Computed values

formula; symmetry; system; measured; functional; remark; result
B8 MgTe; -; copper atom occupying a magnesium lattice site; -; the study of a defect (r²SCAN+rVV10, against HSE06's band edges, with one trapped carrier's self-interaction removed); -; E_form (mid-gap Fermi level, growth conditions favoring the defect) 0.74 eV
cubic Ni2GeO4; No. 227; (1 0 0) facet; -; r²SCAN+U+rVV10; about 0.9 eV less on a face of like energy; "electron affinity (semilocal DFT) 4.70 eV; ionization potential (semilocal DFT) 7.51 eV"
tetragonal Pt3Ge; No. 140; (1 0 1) facet; -; RPBE; -; "DFT (RPBE) adsorption energy for O* 1.61 eV; RPBE adsorption energy of CO -1.44 eV; ΔE_O* − ΔE_CO* from RPBE 3.05 eV"
Gd7YNb8O32; C2; -; -; r2SCAN; -; V/N 13 Å³/atom
BiSc4Te3; P63/mmc; -; -; r2SCAN; -; enthalpy of formation -1.2 eV/atom
hexagonal CePt4B; No. 191; -; -; r2SCAN; -; enthalpy of formation -0.8 eV/atom
trigonal Rb2Tl2V2O7; No. 164; -; -; r²SCAN+U; -; enthalpy of formation -2.0 eV/atom
monoclinic CaLaMgTaO6; No. 7; -; -; r²SCAN+U, scaled to measurement; -; Mn²⁺ emission energy (r2SCAN+U) 1.59 eV
tetragonal Cu2ZnSnSe4; No. 121; -; -; PBEsol; -; net magnetic moment μ 0.0 Bohr magnetons per atom
orthorhombic KNaSe; No. 62; -; -; r²SCAN+rVV10; -; "hydrogenic donor binding energy 83.4 meV; effective donor Bohr radius aD 12.0 Å; static dielectric constant for point-charge screening 7.5"
monoclinic Zr5TiN6; No. 12; element: Zr; -; r2SCAN; -; mean screening shift of the Zr 3d5/2 core level 0.25 eV
CaNi2Si2; I4/mmm; (105) surface, no spin; -; r2SCAN; -; γ_surf 1.4 J m-2
Hg3Te2Se; Imm2; -; -; r²SCAN+rVV10; metallic, and in good metals electrons carry most of the heat; "mean sound velocity (Debye average) 1.42 km/s; longitudinal sound velocity along the fastest direction 3.03 km/s; minimum acoustic velocity v_min over all propagation directions 0.93 km/s; polycrystalline acoustic impedance 22.4 MRayl; κ_min (Cahill, 300 K) 0.29 W/m-K"
K7Ca8Bi8CdCl48; P-3; -; -; r2SCAN; the magnetic order is undecided; net magnetic moment μ 0.0 Bohr magnetons per atom
Er3NiCu2Al3; P-62m; -; -; r2SCAN; -; "mass per unit volume 7.82 g/cc; ΔE vs. competing phases 0 meV per atom; electronic DOS g(EF) 0.66 per eV per atom"
monoclinic Ba4Mg; No. 12; -; -; r2SCAN; -; V/N 58 Å³/atom
hexagonal VAs; No. 194; -; VAs (Pnma): density 6.28 g/cm³; r²SCAN+rVV10; -; "mass per unit volume 6.47 g/cc; cohesive energy per atom 4.67 eV/atom; electronic DOS g(EF) 0.311 per eV per atom"
triclinic Cu8Mn7FeO16; No. 2; -; -; r²SCAN+U; -; V/N 12 Å³/atom
orthorhombic NdIr3Si2; No. 74; -; -; r²SCAN, from the Fermi surface; -; average plasma frequency ωp 3.49 eV
monoclinic AlV3O9; No. 15; (1 0 0) facet; -; PET-MAD; -; adsorption energy of intact CH4 from a machine-learned potential, with geometries optimized by the same potential -0.35 eV
SnCl2F2; C2/c; -; -; r²SCAN+rVV10; -; "mass per unit volume 3.42 g/cc; ΔE vs. competing phases 32 meV per atom; cohesive energy per atom 3.51 eV/atom"
triclinic Mg3BeCr8F48; No. 2; -; -; r²SCAN+U+rVV10; -; "mass per unit volume 3.39 g/cc; ΔE vs. competing phases 19 meV per atom"
trigonal RbLiPbF6; No. 163; -; -; r²SCAN+rVV10; -; "shear modulus μ 12 GPa; Young's modulus (Y) 31 GPa"
monoclinic K2SiSe4; No. 12; -; -; HSE06; -; "calculated minimum direct band gap 2.61 eV; calculated band-gap energy (incl. SOC) 2.45 eV"
Ba2MnGe2O7; P-421m; -; -; HSE06; -; "calculated minimum direct band gap 3.59 eV; mass per unit volume 4.85 g/cc; ΔE vs. competing phases -21 meV per atom"
Pt6Si5; P21/m; (100) surface; -; r2SCAN; -; γ_surf 1.5 J m-2
β-InSe; P63/mmc; carriers: electrons; InSe (phase not stated): electron mass 0.143 m_e; HSE06 with spin-orbit coupling where it matters, over all directions; -; me* 0.13 m₀
Ta2Co3Si; P63/mmc; (10-12) surface; -; r2SCAN; -; workfunction 4.1 eV
monoclinic SrCa5O6; No. 12; -; -; r2SCAN; -; net magnetic moment μ 0.0 Bohr magnetons per atom
rhombohedral TlBiTe2; No. 166; -; -; r2SCAN; -; net magnetic moment μ 0.0 Bohr magnetons per atom
rhombohedral Ba3Pt8Tl; No. 160; -; -; PBEsol; -; net magnetic moment μ 0.0 Bohr magnetons per atom
tetragonal CoIr8; No. 139; (3 0 1) facet; -; r2SCAN; -; "r²SCAN ΔE_ads(H) -0.57 eV; r²SCAN ΔE_ads(S) -2.51 eV; r2SCAN-calculated ΔΔE_ads(H − S) 1.94 eV"